Computed values

Y₃BiS₆ (C2/m); r²SCAN+rVV10; calculated Eg 2.1 eV
Rb₂Cu₂ThS₄ (C2/m); DFT-HSE06; calculated Eg 2.1 eV
Cs₂Li₄O₃ (I4/mmm); G0W0 with spin-orbit coupling; calculated Eg 4.1 eV
Gd2WO6 (P212121); DFT-HSE06; calculated Eg 5.0 eV
CdAl₄O₇ (C2/c); DFT-HSE06; calculated Eg 4.9 eV
Ba23Sr6CuO30 (P1); PBE0; calculated Eg 3.3 eV
Ag2ZnSnS4 (Pm); r²SCAN+rVV10; calculated Eg 0.4 eV
Si₄P₂S₅ (P4₂/mcm); DFT-r2SCAN; calculated Eg 2.9 eV
BaHfSi₃O₉ (P6₃); DFT-HSE06; calculated Eg 6.7 eV
Ba₂SrIn₂O₆ (I4/mmm), no spin; DFT-HSE06; calculated Eg 2.2 eV
CuHfTe2 (P3m1); DFT-r2SCAN; calculated Eg 0.0 eV
InOCl (Pmmn); DFT-HSE06; calculated Eg 3.8 eV